DFT results

formula  system  method  remark  change in transition-state energy from the clean surface, with both energies relative to the gas [eV]
reaction Rh(C2H4)2(acac)* → Rh(C2H4)2* + acac* on Rh(211) precovered with 5.6 Al per nm²  1.78 nm² cell, acac: acetylacetonate  optB88-vdW//rev-vdW-DF2  the same calculation in rev-vdW-DF2 missed its lab check on clean surfaces' barriers; it binds differently on the clean surface  -0.33
reaction Ti(N(CH3)2)2Cl2* + H* → Ti(N(CH3)2)2Cl* + HCl* on Si-terminated C54-TiSi2(111) precovered with 13.9 H per nm²  slab area 1.36 × 10⁻¹⁴ cm² per cell  rev-vdW-DF2  this method missed its lab check on clean surfaces' barriers; the barrier may be too high, as the path starts above the reactants' lowest state; the surface itself rearranges; the layer rearranges into a higher form than its reference, and a lower one may exist; may include a further rebuilding of the surface; it binds differently on the clean surface  1.52
the reaction SiH2I2* → SiH2I* + I* on Si-terminated IrSi(011) (axes b < a < c) precovered with 2.5 CH2CHCH2 per nm²  1.57 nm² cell  rev-vdW-DF2  this method missed its lab check on clean surfaces' barriers; the saddle is mainly another motion than the bond's breaking; it binds differently on the clean surface; the clean surface's value is doubtful  0.81
reaction Ir(EtCp)(chd)* → Ir(cyclo[CH2CHCHCHCHCH])(EtCp)* + H* on Ir(211) precovered with 1.6 (EtCp) per nm²  1.82 nm² cell, chd: 1,3-cyclohexadiene  RPBE//rev-vdW-DF2  it binds differently on the clean surface; the clean surface's value is doubtful  3.69
elementary step (CH₃)₃CNH₂* → CH₃C(CH₂)(CH₃)NH₂* + H* over Mo(110) in the presence of 1.7 adsorbed PhEt molecules per nm²  1.75 nm² cell, PhEt: ethylbenzene  RPBE//rev-vdW-DF2  the layer rearranges into a higher form than its reference, and a lower one may exist; the search may have missed a lower arrangement of the layer; the clean surface's cell may differ in width  0.94
reaction Ni(CH2CHCH2)(Cp)* → Ni(CH2CHCH2)* + (Cp)* on Ni/Si-terminated NiSi(111) precovered with 7.8 Ni per nm²  slab area 1.16 × 10⁻¹⁴ cm² per cell  rev-vdW-DF2  this method missed its lab check on clean surfaces' barriers; the clean surface was searched harder than the layer; only an estimate, as no saddle converged; it binds differently on the clean surface; the clean surface's value is doubtful  -2.06
reaction Ru(EtCp)(dmpd)* → Ru(EtCp)* + dmpd* on Ru(0001) precovered with 7.5 NH per nm²  1.59 nm² cell, dmpd: 2,4-dimethylpentadienyl  RPBE//rev-vdW-DF2  the layer has a lower arrangement that the search missed; DFT didn't follow the whole path; it binds differently on the clean surface; the clean surface's value is doubtful  1.93
reaction PtCl2(CO)2* → PtCl2(CO)* + CO* on Si-terminated PtSi(011) (axes b < a < c) precovered with 5.7 I per nm²  slab area 1.58 × 10⁻¹⁴ cm² per cell  r2SCAN+rVV10//rev-vdW-DF2  the same calculation in rev-vdW-DF2 missed its lab check on clean surfaces' barriers; the surface itself rearranges; the layer rearranges into a higher form than its reference, and a lower one may exist; getting through the layer probably has a higher barrier; only an estimate, as no saddle converged; it binds differently on the clean surface; the clean surface's value is doubtful  2.81